Within HSE06@PBE, Ge2Bi2Te5 in No. 8 (uniaxial [010] strain of -3%, laterally clamped) (remark: doubtful) is found to have a calculated band gap of 0.76 eV.
Within r2SCAN, InSbSe3 in R3m (at 8 GPa) is found to have a calculated band gap of 0.00 eV. In experiments on InSbSe3 (α, orthorhombic) at ambient pressure, the band gap is 1.1 eV.
Li2TaVO6 in P4/m (on the lattice of Li2TaNbO6) was studied in PBE, where its calculated band gap equals 0.71 eV.
hexagonal GdH3O3 (ε_biax = +1% in the (0001) plane) was studied in PBE, where its calculated band gap equals 3.27 eV.
CoNi2Fe3 in No. 156 was studied in PBEsol, where its calculated band gap equals 0.00 eV.
Within HSE06, PCl5 in No. 14 is found to have a calculated band gap of 3.82 eV.
Ga8PAs6Sb in Pmm2 (+1% biaxial strain in the (001) plane) was studied in HSE06@PBE, where its calculated band gap equals 0.98 eV.
GeSi3O8 in No. 47 (uniaxial strain ∥ [001]: -1%) was studied in PBE0@PBE, where its calculated band gap equals 6.84 eV.
Within PBE, BaFeCoAs2 in I-4m2 (+2% biaxial strain in the (001) plane, other dimensions held) is found to have a calculated band gap of 0.00 eV.
PtFe2 in P-3m1 was studied in LDA, where its calculated band gap equals 0.00 eV.
A two-dimensional crystal of GeBi2Te4 was studied in r2SCAN, where its calculated band gap equals 0.59 eV.
Within PBEsol, WHf3O8 in No. 65 is found to have a calculated band gap of 0.00 eV.
Within r2SCAN+rVV10, Ti3Ag5 in No. 123 is found to have a calculated band gap of 0.00 eV.
AlNO4 in No. 154 was studied in HSE06, where its calculated band gap equals 7.40 eV.
Within LDA, NiCu3 in Pmmm (-3.6% biaxial strain in the (001) plane) is found to have a calculated band gap of 0.00 eV. When unstrained Cu0.75Ni0.25 (alloy, Fm-3m) is measured, the band gap is 0 eV (metallic, no gap).
Within r2SCAN, a two-dimensional crystal of HfPtSSe3 is found to have a calculated band gap of 0.78 eV.
Within LDA, hcp Ag (uniaxial strain ∥ [0001]: -1%) is found to have a calculated band gap of 0.00 eV. When unstrained Ag (phase not stated) is measured, the band gap is 0 eV (a metal, no gap).
Within HSE06@PBE, α-cristobalite SiO2 in P41212 (-1.5% uniaxial strain along [001]) is found to have a calculated band gap of 7.34 eV. As measured, unstrained SiO2 (phase not stated) has a band gap of 9.0 eV (indirect).
Within LAK, K5Cl4I in No. 166 is found to have a calculated band gap of 3.98 eV.
phenacite-type Ge3N4 (uniaxial [1-100] strain of -2.25%, laterally clamped) was studied in HSE06@PBE, where its calculated band gap equals 3.90 eV.
Si6C in No. 160 (uniaxial strain ∥ [11-20]: -0.75%) was studied in PBE, where its calculated band gap equals 0.00 eV.
Within PBE0@PBE, NbCl2Br2 in No. 8 (at p = 6 GPa) is found to have a calculated band gap of 2.24 eV.
Within RPBE, CeCu3GaAl in P2/m is found to have a calculated band gap of 0.00 eV.
Within HSE03, Sn2ScTaO6 in No. 123 is found to have a calculated band gap of 2.24 eV.